DFT results

compound	symmetry	theory	optimally tuned α_SR [%]	Wannier spread Ω of the orbital used for tuning [Å²]
Ga2TeS	P3m1	an optimally tuned hybrid (PBE-based)	36.6	4.36
ZnInAsTe	#25	an optimally tuned hybrid (PBE-based)	26.2	3.54
wurtzite-stannite Cu2CdGeS4	Pmn21	an optimally tuned hybrid (PBE-based)	26.0	0.64
AgCd2GaS4	I-42m	an optimally tuned hybrid (PBE-based)	28.9	2.57
thortveitite-type cadmium pyroarsenate	-	an optimally tuned hybrid (PBE-based)	28.8	0.84
LaGeS3	#14	an optimally tuned hybrid (PBE-based)	28.0	2.26
SrPb3S4	#65	an optimally tuned hybrid (PBE-based)	25.5	3.71
NaInS2	#33	an optimally tuned hybrid (PBE-based)	32.0	1.96
Cd2ZnSe3	#44	an optimally tuned hybrid (PBE-based)	34.2	2.97
NbSbO4	#2	an optimally tuned hybrid (PBE-based)	21.2	1.18
copper(I) tetracyanoborate	#215	an optimally tuned hybrid (PBE-based)	24.9	1.68
MgCdZn2Se4	#82	an optimally tuned hybrid (PBE-based)	36.1	2.76
Y2Si4CN6	P21/c	an optimally tuned hybrid (PBE-based)	24.5	1.65
Ba4Hf3O10	#139	an optimally tuned hybrid (PBE-based)	25.2	1.55
scheelite-type silver pertechnetate	-	an optimally tuned hybrid (PBE-based)	38.4	1.32
Hf2ON2	#1	an optimally tuned hybrid (PBE-based)	18.0	1.83
magnesium hafnate	#161	an optimally tuned hybrid (PBE-based)	29.6	0.99
Rb2TiW3O12	#166	an optimally tuned hybrid (PBE-based)	19.8	1.25
Mg3CdSe4	Pmn21	an optimally tuned hybrid (PBE-based)	39.5	2.51
Zn3BeTe4	#215	an optimally tuned hybrid (PBE-based)	33.8	3.48
CaAl2Si2-type BaMg2As2	#164	an optimally tuned hybrid (PBE-based)	30.4	3.49
ilmenite NaBiO3	R-3	an optimally tuned hybrid (PBE-based)	19.5	0.93
ThTa2O7	#12	an optimally tuned hybrid (PBE-based)	24.6	1.09
Cs2SnSe3	#12	an optimally tuned hybrid (PBE-based)	36.6	2.71
Sr4Hf3GeO12	#2	an optimally tuned hybrid (PBE-based)	25.9	1.16
Bi2OS2	#129	an optimally tuned hybrid (PBE-based)	22.5	2.83
K2Sb4S7	C2/c	an optimally tuned hybrid (PBE-based)	25.4	2.12
AgCd2AlTe4	#121	an optimally tuned hybrid (PBE-based)	35.1	3.38
Ag2BeSiS4	#82	an optimally tuned hybrid (PBE-based)	29.7	2.05
BiInTe	#62	an optimally tuned hybrid (PBE-based)	24.8	6.04
Y3ScO6	#148	an optimally tuned hybrid (PBE-based)	27.0	1.19
Ca2Zn(PO4)2	#12	an optimally tuned hybrid (PBE-based)	35.6	0.90